First-principles data

## fluorinated bixbyite In2O3(111) with 3.4 bridging F per nm², recoil ejection of O from the surface, kick along the outward normal to the O atom, which has 3 O-In bonds to the surface and lies 0.63 Å below the highest atom, 1.78 nm² cell at 0 K
r²SCAN results
remark: not checked against measurements
neutral O removal energy at frozen geometry: 6.26 eV